Computed values

r2SCAN+rVV10 predicts that BaCu2Te2 (space group #62) has an rms displacement of Te along the a axis at 298 K of 0.106 angstrom, a root mean square displacement (RMSD) of Te along the crystallographic b axis at 298 K of 0.103 angstrom and a r.m.s. amplitude of thermal vibration of Te along the c-axis at T = 298 K of 0.096 angstrom.

r2SCAN meta-GGA predicts that CuAlSeS (space group Cc) has an rms displacement of Cu along the a axis at 298 K of 0.123 angstrom, a root mean square displacement (RMSD) of Cu along the crystallographic b axis at 298 K of 0.126 angstrom, a r.m.s. amplitude of thermal vibration of Cu along the c-axis at T = 298 K of 0.125 angstrom, an rms displacement of Al along the a axis at 298 K of 0.092 angstrom, a root mean square displacement (RMSD) of Al along the crystallographic b axis at 298 K of 0.094 angstrom and a r.m.s. amplitude of thermal vibration of Al along the c-axis at T = 298 K of 0.091 angstrom.

r2SCAN meta-GGA gives Ba2La2ZnW2O12 (space group #148) a r.m.s. amplitude of thermal vibration of W along the c-axis at T = 298 K of 0.064 angstrom, an rms displacement of W perpendicular to c at 298 K of 0.061 angstrom, a r.m.s. amplitude of thermal vibration of O along the c-axis at T = 298 K of 0.100 angstrom and an rms displacement of O perpendicular to c at 298 K of 0.093 angstrom.

r2SCAN meta-GGA gives Cd4OS3 (space group #31) an rms displacement of S along the a axis at 298 K of 0.118 angstrom, a root mean square displacement (RMSD) of S along the crystallographic b axis at 298 K of 0.119 angstrom and a r.m.s. amplitude of thermal vibration of S along the c-axis at T = 298 K of 0.124 angstrom.

r2SCAN meta-GGA gives ZnMnGa4S8 (space group C2) an rms displacement of Zn along the a axis at 298 K of 0.106 angstrom, a root mean square displacement (RMSD) of Zn along the crystallographic b axis at 298 K of 0.112 angstrom, a r.m.s. amplitude of thermal vibration of Zn along the c-axis at T = 298 K of 0.105 angstrom, an rms displacement of Mn along the a axis at 298 K of 0.107 angstrom, a root mean square displacement (RMSD) of Mn along the crystallographic b axis at 298 K of 0.120 angstrom and a r.m.s. amplitude of thermal vibration of Mn along the c-axis at T = 298 K of 0.105 angstrom.

r2SCAN meta-GGA gives Ba3P6O6N8 (space group #147) a r.m.s. amplitude of thermal vibration of N along the c-axis at T = 298 K of 0.083 angstrom and an rms displacement of N perpendicular to c at 298 K of 0.073 angstrom.

r2SCAN meta-GGA predicts that D019 WIr3 has a r.m.s. amplitude of thermal vibration of W along the c-axis at T = 298 K of 0.046 angstrom, an rms displacement of W perpendicular to c at 298 K of 0.045 angstrom, a r.m.s. amplitude of thermal vibration of Ir along the c-axis at T = 298 K of 0.047 angstrom and an rms displacement of Ir perpendicular to c at 298 K of 0.046 angstrom.

r2SCAN+rVV10 predicts that RbSm2CuSe4 (space group #63) has an rms displacement of Rb along the a axis at 298 K of 0.111 angstrom, a root mean square displacement (RMSD) of Rb along the crystallographic b axis at 298 K of 0.114 angstrom, a r.m.s. amplitude of thermal vibration of Rb along the c-axis at T = 298 K of 0.150 angstrom, an rms displacement of Sm along the a axis at 298 K of 0.085 angstrom, a root mean square displacement (RMSD) of Sm along the crystallographic b axis at 298 K of 0.096 angstrom and a r.m.s. amplitude of thermal vibration of Sm along the c-axis at T = 298 K of 0.095 angstrom.

r2SCAN meta-GGA gives GdYScSbO7 (space group #74) an rms displacement of Gd along the a axis at 298 K of 0.084 angstrom, a root mean square displacement (RMSD) of Gd along the crystallographic b axis at 298 K of 0.067 angstrom, a r.m.s. amplitude of thermal vibration of Gd along the c-axis at T = 298 K of 0.075 angstrom, an rms displacement of Y along the a axis at 298 K of 0.072 angstrom, a root mean square displacement (RMSD) of Y along the crystallographic b axis at 298 K of 0.083 angstrom and a r.m.s. amplitude of thermal vibration of Y along the c-axis at T = 298 K of 0.085 angstrom.

r2SCAN meta-GGA predicts that CaSnO2S (space group #99) has a r.m.s. amplitude of thermal vibration of S along the c-axis at T = 298 K of 0.075 angstrom and an rms displacement of S perpendicular to c at 298 K of 0.101 angstrom.

r2SCAN+rVV10 predicts that Cs3Fe2S4 (space group #62) has an rms displacement of S along the a axis at 298 K of 0.139 angstrom, a root mean square displacement (RMSD) of S along the crystallographic b axis at 298 K of 0.118 angstrom and a r.m.s. amplitude of thermal vibration of S along the c-axis at T = 298 K of 0.125 angstrom.

r2SCAN meta-GGA gives Cd2SnGeP4 (space group #82) a r.m.s. amplitude of thermal vibration of P along the c-axis at T = 298 K of 0.096 angstrom and an rms displacement of P perpendicular to c at 298 K of 0.093 angstrom.